1. Mg$_2$N$_3$Ta (C2/m): DFT (r2SCAN) unit cell dimension a 5.350 Å, lattice parameter b 9.251 Å, unit-cell parameter c 5.351 Å
2. MgS$_2$Te$_2$Zn$_3$ (Pm): DFT (r2SCAN) unit cell dimension a 6.676 Å, lattice parameter b 4.088 Å, unit-cell parameter c 7.250 Å